DFT results

* CoPd7 (No. 139): r2SCAN ε′(633 nm) -17, absorptive part ε_2 of the complex permittivity for 633 nm light 21
* Mg5Ag2In (I4/mcm): r2SCAN ratio of absorption cross-section to particle volume for a small sphere suspended in water at wavelengths of 400 to 700 nm 6.8 μm²/μm³, ratio of absorption cross-section to particle volume for a small sphere suspended in water at wavelengths of 700 to 1350 nm 1.6 μm²/μm³
* Be2SnGeAs4 (I-4): r2SCAN 16 component of the elastic stiffness tensor in Voigt notation 0.2 GPa
* CrMo2S4 (No. 15): r2SCAN electronic density of states at the Fermi level N(E_F) 0.19 per eV per atom
* Y8AsTe4S3 (R-3m): r2SCAN+rVV10 ε′(633 nm) 0.83, absorptive part ε_2 of the complex permittivity for 633 nm light 13
* Ca2NiVO6 (P21/m): r2SCAN+U B/G 2.34, longitudinal sound velocity v_L 7.67 km s⁻¹, speed of sound (transverse waves) 4.00 km s⁻¹, mean sound speed 4.48 km s⁻¹, θ_D 607 K, glass limit of κ_lat 1.8 W m-1 K-1
* Hf2Mn3Ga (No. 194): r2SCAN hafnium electric field gradient (V_zz) -7.78 ×10²¹ V/m², η_Q(Hf) 0.16, magnitude of e²qQ/h at the Hf site 634 MHz, highest ν_NQR(Hf) 136 MHz, manganese electric field gradient (V_zz) -3.44 ×10²¹ V/m², η_Q(Mn) 0.29
* SrLuCuSe2S (No. 63): r2SCAN E_form -1.82 eV atom⁻¹
* Ni6Zn2Ge (No. 189): r2SCAN reflectivity (450 nm) 48 %, reflectivity (550 nm) 54 %, reflectivity (633 nm) 58 %, reflectivity (650 nm) 59 %
* LiHgPO4 (No. 82): r2SCAN shifted to the HSE06 gap static index of refraction (electronic only) 1.73, ε_∞ 2.98, refractive index at 589 nm 1.76, static electronic birefringence 0.027, optical anisotropy Δn (589 nm) 0.028, V_d 33
* C14H14CdO8 (No. 2): r2SCAN+rVV10 45 component of the elastic stiffness tensor in Voigt notation -1.0 GPa, 46 component of the elastic stiffness tensor in Voigt notation -0.3 GPa, 56 component of the elastic stiffness tensor in Voigt notation -7.6 GPa
* KCrUO6 (No. 14): r2SCAN+U shifted to the HSE06 gap threshold energy for direct absorption of 1 per micrometer 3.51 eV, computed energy difference ΔE (absorption onset minus band gap) 0.00 eV, threshold energy for direct absorption of 10 per micrometer 4.51 eV, direct contribution to the absorption coefficient at 589 nm 0.00 per μm, ideal solar conversion efficiency of a 0.5 micron thick PV cell without phonon-assisted absorption 1.2 %
* solid ethanol (C2H6O) (No. 7): r2SCAN+rVV10 11 component of the elastic stiffness tensor in Voigt notation 17.8 GPa, 12 component of the elastic stiffness tensor in Voigt notation 9.4 GPa, 13 component of the elastic stiffness tensor in Voigt notation 7.6 GPa, 22 component of the elastic stiffness tensor in Voigt notation 14.6 GPa, 23 component of the elastic stiffness tensor in Voigt notation 6.4 GPa, 33 component of the elastic stiffness tensor in Voigt notation 23.5 GPa
* BaNd2ZnO5 (No. 140): r2SCAN magnitude of e²qQ/h at the Zn site 18.3 MHz, highest ν_NQR(Zn) 5.48 MHz
* C6H4Br2O (No. 14): r2SCAN+rVV10 splitting of the top two valence bands 0.00 eV
* Ti2CP (P63/mmc): r2SCAN imaginary part of the interband dielectric function at 0.5 eV 19, imaginary part of the interband dielectric function at 0.75 eV 14, imaginary part of the interband dielectric function at 1 eV 14, imaginary part of the interband dielectric function at 1.25 eV 16, imaginary part of the interband dielectric function at 1.5 eV 18, imaginary part of the interband dielectric function at 2 eV 18